Compound & Space group & Case & Theory & Remark & Result \\
\hline
PtSiS & P2_1, No. 4 & - & r2SCAN & - & volume 16.6 A^3/atom \\
RbCuCl2 & Pa-3, No. 205 & - & r2SCAN & - & shear elastic modulus 3 GPa; Young's modulus E 8 GPa \\
ReTcF8 & P4/mmm, No. 123 & - & r2SCAN+rVV10 & - & highest magnetic moment on any atom 1.58 Bohr magnetons; μ_0M 0.00 T; energy of the lowest non-ferromagnetic order relative to the ferromagnetic state -135 meV per magnetic atom \\
MS2-lithium monoboride & - & - & PBE & - & bulk modulus B_0 36 GPa \\
Mn3RhPt4 & I4/mmm & - & r2SCAN & the magnetic order is undecided & highest magnetic moment on any atom 4.14 Bohr magnetons; μ_0M 0.36 T; unsigned degree of spin polarisation at E_F 21 %; energy of the lowest non-ferromagnetic order relative to the ferromagnetic state -165 meV per magnetic atom \\
ZnGeAsP & I212121 & - & r2SCAN & - & electronic dielectric permittivity ε_el (r2SCAN meta-GGA) 11.80 \\
K2NiMnCl6 & P4/mbm, No. 127 & transition: Néel & r2SCAN+U+rVV10 fit to orders, Monte Carlo & - & Néel temperature T_N from a fit to the energies of magnetic orderings 253 K \\
IrPSe & P2_13, No. 198 & - & an optimally tuned hybrid (PBE-based) & - & tuned short-range Hartree–Fock exchange fraction 11.8 %; quadratic spread of the Wannier function used to tune the functional 1.87 Å² \\
LiCuCl2 & I-42d & - & PBE & - & crystallographic density D_x 2.87 g/cm3; formation energy with respect to competing phases 22 meV atom⁻¹; cohesive energy 3.14 eV per atom \\
NaTl2CrF6 & Fm-3m, No. 225 & - & PBE & - & ΔE_f -2.40 eV per atom \\
UB2C & R-3m, No. 166 & - & r2SCAN & - & crystallographic density D_x 9.98 g/cm3; formation energy with respect to competing phases -7 meV atom⁻¹; cohesive energy 6.86 eV per atom; total density of states (TDOS) at E_F 0.27 per eV per atom \\
NaSr2IO6 & P21/c & - & r2SCAN & - & O2 release energy 2.50 eV per molecule; first-step weight loss due to O2 release 15.2 % \\
CsAu3Tl2Sb2 & R-3m, No. 166 & spin polarization neglected & r2SCAN+rVV10 & - & volume 29.5 A^3/atom \\
gadolinium oxide hydroxide (GdO(OH)) & P2_1, No. 4 & - & r2SCAN+rVV10 & - & volume 11.4 A^3/atom \\
Na6PdI8 & Fm-3m, No. 225 & - & r2SCAN & - & formation energy with respect to competing phases 44 meV atom⁻¹ \\
K3Cr4S8 & R-3m, No. 166 & - & r2SCAN & - & highest magnetic moment on any atom 3.01 Bohr magnetons; μ_0M 0.41 T; unsigned degree of spin polarisation at E_F 100 %; energy of the lowest non-ferromagnetic order relative to the ferromagnetic state 37 meV per magnetic atom \\